DFT results

When calcite-type InBO3 is calculated with r2SCAN+rVV10, the mean longitudinal optical phonon energy ħω_LO is 62 meV.